First-principles data

Compound; Space group; Case; Theory; Remark; Result
β-gallium sesquioxide; -; Ca-vacancy pair (Ca_Ga–V_Ga), Ga sites: CN = 4 to O, d_avg = 1.84 Å, and CN = 4 to O, d_avg = 1.84 Å, M = 3 μB (q = +3), 4 μB (q = +2); DFT-r2SCAN; "it has rearranged away from the named sites; the same atoms are lower as another defect; the spin is unsure; one charge is never the lowest (negative U); one charge would lose its carrier to a band; from an extrapolated curve; such values missed their lab check"; "Franck–Condon relaxation energy in charge state +3 after a vertical transition from charge state +2 3.79 eV; Franck–Condon relaxation energy in charge state +2 after a vertical transition from charge state +3 3.71 eV"
low-density SiO2 glass; -; reaction Si-O + H2 → Si-H + H-O of one molecule with one Si-O bond, transition state for attack on a representative 1.61 Å Si–O bond, attacked Si coordinated by 4 O, leaving O by 2 Si at 146° to that bond; r2SCAN+rVV10; "the glass is a bond-switching model; the attacked bond doesn't fully break"; "net charge on the attacked Si by Bader partitioning 3.20 e; partial charge (Bader) on the leaving O -1.54 e; Bader charge of the molecule-derived attacking H -0.60 e; Bader effective charge of the H atom that undergoes transfer 0.57 e"
amorphous InGaZnO_x (In/Ga/Zn molar ratio 5/1/3); -; "H atom (of a hydroxyl; nearest O at 0.997 and 1.72 Å; its O has Zn at 2.02 Å (which has 4 O), Zn at 2.03 Å (4 O), Zn at 2.08 Å (4 O)) at interstitial H (charge +1; as a hydroxyl; nearest metals Zn at 2.3 Å, Zn at 2.4 Å, Zn at 2.6 Å, In at 2.8 Å and Zn at 3.0 Å)"; DFT-r2SCAN; "such values missed their lab check, which had only other elements; a learned potential made the glass"; "²H quadrupole coupling constant C_Q 0.202 MHz; ηQ 0.03"
single Cr adatom at a close-packed step on the W(110) surface; -; -; r2SCAN+rVV10; "functionals disagree on its spin; the slab's magnetism may be an artefact"; "distance to the nearest W atom at the step's foot 2.63 angstrom; qB at the foot of the step 0.41 e; magnitude of the Hirshfeld spin moment at the step's foot 3.86 μB"
wurtzite gallium mononitride; -; As-Ga pair (As_N–Ga_i), lowest-energy configuration for each charge state; DFT-HSE06; not checked against measurements; "trace of the relaxation volume tensor for q = +1, EF at the VBM 37.9 Å³; Ω_rel for q = +1 with EF at the conduction-band minimum 44.0 Å³; dE_f/dε_∥ ((001) biaxial strain, tension positive, charge state +1, EF = E_VBM) -776 meV/%; dE_f/dε for uniaxial stress ∥ [100] (ε > 0 in tension, q = +1, EF = E_VBM, min. over orientations) -309 meV/%; max. dE_f/dε over orientations (uniaxial stress ∥ [100], tensile ε > 0, q = +1, EF = E_VBM) -173 meV/%"
Si(100)-(2×1), with one H on each dimer atom; -; "O atom (in C5H12CuNO; bonded to C and Cu) of the adsorbed product of the step Si-H* + Cu(dmap)2 → Si-Cu(dmap)* + Hdmap (dmap = 1-dimethylamino-2-propoxo), coverage 0.85 per nm²"; HSE06 ΔSCF on r2SCAN+rVV10 geometries; "its lab check passed, but had no case like this; the product may have lower forms"; O 1s core-level binding energy (CLBE, from the surface's pre-adsorption vacuum level, aligned to one measured peak) 534.02 eV
HfO2(-111) (monoclinic, hydroxylated, terminal OH 2.3/nm², bridging OH 2.3/nm²); -; "band of the Al-O stretch of OH bonded to Al and Hf (mixed with the bend of OH bonded to Al and Hf; one mode per cell) at the reacting site after the step O-H* + AlMe3 → O-AlMe2* + CH4, 1.3 nm² per periodic cell"; r2SCAN+rVV10; "such values missed their lab check in r2SCAN+rVV10; the product may have lower forms"; vibrational frequency in the harmonic approximation 601 cm⁻¹
c-boron nitride; -; O-Si pair (O_N–Si_B), charge state 0; DFT-r2SCAN; such values missed their lab check, which had only other elements; "initial-state B 1s core-level binding-energy shift relative to the perfect crystal (single atom 1.9 Å from the defect center, lower value of the 2 inequivalent sites at that distance) -1.47 eV; mean B 1s BE shift vs. defect-free bulk in the initial-state approximation (2 atoms 1.9 Å from the defect centre, higher-valued of 2 groups at this distance) 0.55 eV; boron 1s initial-state chemical shift in binding energy, referenced to the perfect lattice and averaged over the 2 atoms in the lower-valued of 2 distinct sets lying 3.0 Å from the centre of the defect 0.07 eV; initial-state chemical shift of the boron 1s binding energy, referenced to the perfect lattice, for the atom with the higher value of 2 distinct kinds lying 3.0 Å from the centre of the defect 0.15 eV; initial-state B 1s BE shift vs. the perfect crystal (avg. of 2 atoms, 4.2 Å from defect center) -0.29 eV"
vacuum-separated ZrO2 (110) slab containing 6 cation planes and constructed from the tetragonal structure (space group P42/nmc); -; indexed in a 3.6 × 3.6 × 5.2 Å basis, double-sided replacement of oxygen with NH, 1 per side per 26 Å² cell; PBEsol on r2SCAN+rVV10 geometries; "not checked against measurements; the bare film is only metastable; it may have no barrier to the lower form; only metastable"; substitution energy relative to the clean slab, per O replaced by NH, with NH3 as reactant and H2O as by-product (negative if exothermic) 0.924 eV
AlN(0001) slab with F at three per four uppermost Al atoms, after 6.0 N per nm² were each swapped for 3 F; -; removal of one surface atom as AlF3(g), 1.00 nm² slab cell; r2SCAN+rVV10; "not checked against measurements; a rebuilt layer, which a real surface needn't reach; an upper bound; the polar slab has an unscreened field"; lowest removal energy found among the sites, with any ligands supplied by the surface 3.37 eV
cubic diamond (carbon); -; Nb substitutional, charge 0, spin 1/2, about D2d symmetry, nucleus: C with 3 C at 1.49 to 1.50 Å and 1 Nb at 1.89 Å, 1.89 Å from the atom with the most spin, mean of 4 alike; DD-PBE0 on HSE06 geometries; -; "A_iso(¹³C) -11.8 MHz; ¹³C anisotropic hyperfine parameter b (A∥ = a + 2b) -0.67 MHz; ∫(ρ↑ − ρ↓) dV over the atom's Voronoi cell 0.023 electrons"
oxygen vacancy in amorphous Sn–Zn–O (Sn:Zn = 1:1); -; mean value over the sites; DD-PBE0; "a learned potential made the glass; leaves out levels buried in the valence band, so may be too shallow; some of its traps are shallow in r2SCAN, and may ionise in a larger cell"; position of the filled Kohn-Sham defect state relative to the CBM, q = 0 -2.04 eV
surface step chd* → cyclo[CH2CHCHCHCHCH]* + H* on the Rh(111) surface carrying 3.0 preadsorbed CH2CHCH2 per nm²; -; 1.01 nm² cell, chd: 1,3-cyclohexadiene; rev-vdW-DF2; "the barrier may be too high, as the path starts above the reactants' lowest state; the layer rearranges into a higher form than its reference, and a lower one may exist"; "length of the breaking C-H bond in the transition state 1.33 angstrom; ν‡ (magnitude of the imaginary frequency, fixed slab) 311 cm⁻¹; net Bader charge of the adsorbate at the transition state -0.16 e; ΔE_ZPE‡ for the forward reaction -0.12 eV"
Σ3 (111)/[1-10] symmetric tilt boundary in face-centred cubic Au; -; loading along the GB normal at 0 K, no Poisson relaxation, 12-site bicrystal cell, narrowest dimension 2.9 Å, GB separation 14 Å, cutoff 450 eV, strain from clean bicrystal length L0, σ > 0 in tension; RPBE; -; "normal stress under 0% tensile strain -0.5 GPa; normal stress under 3% tensile strain 3.6 GPa; normal stress under 6% tensile strain 6.3 GPa; normal stress under 9% tensile strain 8.3 GPa; normal stress under 12% tensile strain 9.7 GPa; normal stress under 12.75% tensile strain 7.5 GPa"
two-dimensional WS2 monolayer; -; one impact of a neutral 15 eV Ar atom, impinging along the normal, 0.1 Å off the middle of the widest gap between top atoms, lateral distances 1.73 Å and 1.87 Å to two S atoms at the top, 0 K slab; r2SCAN molecular dynamics; one trajectory, not a mean; "final Ek(remaining atoms) at t = 177 fs 4.32 eV; ΔPE at the last time step (177 fs) 2.45 eV; heat carried away to the surrounding material via damping during the entire 177 fs simulation 0.06 eV"
amorphous SiO2 with an orthorhombic Hf0.5Zr0.5O2(100) overlayer; -; "Zr atom (bonded to 6 O at 2.06 to 2.21 Å and 1 F at 2.07 Å; bonded to the added F; 1.6 Å into the orthorhombic Hf0.5Zr0.5O2 from the interface) at an O vacancy with added F (charge +1; 0.7 Å into the orthorhombic Hf0.5Zr0.5O2 from the interface) in a stack"; r2SCAN ΔSCF on HSE06 geometries; "atoms' shifts narrowly missed their lab check; one small model of the interface; the alloy is an ordered stand-in"; Zr 3d CLS referenced to the mean line inside the orthorhombic Hf0.5Zr0.5O2 without the defect 0.46 eV
gas-phase dissociation Zr(NMe2)3(OSiH3)⁻ → Zr(NMe2)2(OSiH3)⁻ + NMe2; -; -; ωB97M-V//ωB97X-D3(BJ); "not checked against measurements; the ion is at best metastable"; ΔE_diss(0 K) 3.17 eV
gaseous HMe-amd; -; name: N,N'-dimethylacetamidine; binary-encounter-Bethe (BEB) theory on G0W0 levels//ωB97X-D3(BJ); not checked against measurements; "electron-impact TICS at 10 eV 0.347 Å²; electron-impact TICS at 12 eV 0.973 Å²; electron-impact TICS at 15 eV 2.31 Å²; electron-impact TICS at 20 eV 5.77 Å²; electron-impact TICS at 30 eV 10.9 Å²; electron-impact TICS at 50 eV 15.3 Å²"
reaction Ru(chd)(CO)3* → Ru(cyclo[CH2CHCHCHCHCH])(CO)3* + H* on Al-terminated RuAl(100) precovered with 1.2 chd per nm²; -; 1.61 nm² cell, chd: 1,3-cyclohexadiene; harmonic transition-state theory on RPBE//rev-vdW-DF2; "may be too fast, as any rise to the separated fragments isn't counted; the reactant is unbound in this method, so this means little"; "log10 of the forward rate constant in s⁻¹ at 200 °C 1.3; log10 of the forward rate constant in s⁻¹ at 300 °C 3.5; log10 of the forward rate constant in s⁻¹ at 400 °C 5.1"
N diffusion along the Σ13 (320)[001] symmetric tilt grain boundary in fcc Cu; -; -; DFT-r2SCAN; this method missed its lab check; ΔE for moving the solute from its most stable bulk Cu site to the segregation site (negative = downhill) -0.78 eV
amorphous Ga-Zn-O with Ga:Zn = 2:1; -; "O atom (bonded to 2 Ga and 1 Zn; 3.26 Å from the defect) at an O vacancy with one H 3.4 Å away (charge +1; as H on metal; the missing O was bonded to 2 Ga and 1 Zn; the metals nearest to the vacant site are Ga at 1.7 Å, Ga at 2.0 Å, Zn at 2.1 Å, Ga at 3.3 Å and Zn at 3.4 Å)"; DFT-r2SCAN; "such values missed their lab check; a learned potential made the glass"; "electric quadrupole coupling constant C_Q of the O-17 nucleus 6.00 MHz; ηQ 0.61"
rearranged form of amorphous Si3N4 with NH2 and NH; -; one impact of a neutral 5 eV Cl atom, incident along the normal, on a line that passes 1.12 Å from N 4.2 Å below the top and 0.41 Å from Si 5.2 Å below the top, slab at 0 K, depths below the host's highest atom, negative above it; r2SCAN molecular dynamics; "one trajectory, not a mean; a learned potential made the glass"; "distance between the projectile and the closest atom at time 1.3 fs 2.99 angstrom; distance between the projectile and the closest atom at time 13.3 fs 2.42 angstrom; distance between the projectile and the closest atom at time 25.3 fs 1.99 angstrom; distance between the projectile and the closest atom at time 37.3 fs 2.09 angstrom; distance between the projectile and the closest atom at time 49.3 fs 2.44 angstrom; distance between the projectile and the closest atom at time 61.3 fs 2.11 angstrom"
an extra Ga atom in amorphous Cu50Zr50; -; relaxed from the largest voids, mean over sites; DFT-r2SCAN; "this method missed its lab check; a learned potential made the glass; other atoms move most in some hops; single hops understate the barrier to diffusion"; activation energy of the lowest-barrier elementary jump 0.80 eV
amorphous InGaZnO_x (In/Ga/Zn molar ratio 1/4/1); -; "O atom (neighbours Ga at 1.82 Å (which has 4 O), Ga at 1.87 Å (4 O), Ga at 2.19 Å (5 O); 2.62 Å from the defect) at an O vacancy (charge +2; the missing O was bonded to 2 Ga and 1 Zn; nearest metals Ga at 1.6 Å, Ga at 2.4 Å, Zn at 2.7 Å, Ga at 3.0 Å and Ga at 3.5 Å)"; LAK with a full core hole on r2SCAN geometries; "such values missed their lab check; a learned potential made the glass; includes a lasting rearrangement of the glass"; "O K-edge XANES onset shift (same atom, with defect minus without) 0.22 eV; change in oxygen K-edge X-ray absorption centroid energy from that of the same atom without the defect 0.13 eV"
zinc-blende GaSb; F-43m; O on Sb's site, net spin 0 μB at charge +1 and 1 μB at charge 0; DFT-HSE06; "one charge is never the lowest (negative U); such values missed their lab check"; "Franck–Condon relaxation energy in charge state +1 after a vertical transition from charge state 0 0.39 eV; Franck–Condon relaxation energy in charge state 0 after a vertical transition from charge state +1 0.17 eV"
amorphous InGaZnO_x (In/Ga/Zn molar ratio 1/3/2); -; "O atom (bonded to 2 Ga and 1 Zn; 3.35 Å from the defect) at an O vacancy (charge 0; the missing O was bonded to 2 In and 1 Ga; nearest metals In at 1.3 Å, In at 1.8 Å, Ga at 2.9 Å, Zn at 3.3 Å and Zn at 3.5 Å)"; HSE06 on r2SCAN geometries; "such values missed their lab check; a learned potential made the glass"; electric quadrupole coupling constant C_Q of the O-17 nucleus 5.22 MHz
amorphous Ga-Zn oxide (Ga:Zn = 5:1); -; "O atom (bonded to 2 Ga and 1 Zn; 3.89 Å from the defect) at interstitial H (charge -1; as a hydroxyl; nearest metals Zn at 2.5 Å, Ga at 2.5 Å, Ga at 2.6 Å, Ga at 2.6 Å and Ga at 2.8 Å)"; HSE06 on r2SCAN geometries; "such values missed their lab check; a learned potential made the glass; metals trap two of the electrons"; electric quadrupole coupling constant C_Q of the O-17 nucleus 5.58 MHz
adsorbed O atom on Ti5Si3(0001) with mixed Si–Ti termination; -; oxygen in the energetically favored site, area density 2.1 nm⁻²; r2SCAN+rVV10 on rescaled rev-vdW-DF2 geometries; "the same calculation in rev-vdW-DF2 missed its lab check on pure metals; the slab may have a lower magnetic state"; E_ads(O) vs. H2O(g) − H2(g) (exothermic if < 0) -3.29 eV
amorphous InGaZnO_x (In/Ga/Zn molar ratio 2/1/2); -; "O atom (bonded to 2 In, 1 Ga and 1 Zn; 2.84 Å from the defect) at an O vacancy holding two H (charge 0; as two H on metals; the missing O was bonded to 3 In and 1 Zn; nearest metals In at 2.0 Å, Zn at 2.1 Å, In at 2.2 Å, In at 2.3 Å and Zn at 3.6 Å)"; LAK on r2SCAN geometries; "such values missed their lab check; a learned potential made the glass"; electric quadrupole coupling constant C_Q of the O-17 nucleus -3.44 MHz
amorphous In-Zn oxide (In:Zn = 5:1); -; "In atom (bonded to 5 O; 3.31 Å from the defect) at interstitial H (charge +1; as a hydroxyl; nearest metals In at 2.6 Å, In at 2.8 Å, In at 2.9 Å, In at 2.9 Å and In at 3.1 Å)"; HSE06 on r2SCAN geometries; "such values missed their lab check, which had only other elements; a learned potential made the glass"; ¹¹⁵In NMR quadrupolar coupling parameter C_Q 105 MHz
A-lanthanum sesquioxide; -; Al-Ge pair (Al_La–Ge_La), charge 0, spin 1/2, about C1 symmetry, nucleus: La with 7 O at 2.34 to 2.76 Å, 3.8 Å from the atom with the most spin, mean of 2 alike; r2SCAN on HSE06 geometries; this charge is never the stable one; ∫(ρ↑ − ρ↓) dV over the atom's Voronoi cell 0.006 electrons
InAlP2 in the P-4m2 structure with 12.5% Cd occupancy of the In sublattice (1.4×10²¹ cm⁻³); -; ordered alloy, periodic dopants in charge state q = 0, undoped lattice parameters from r2SCAN, w/o SOC; LAK on r2SCAN geometries; not checked against measurements; εv − εF for the undoped host with a jellium background at matched hole concentration 0.279 eV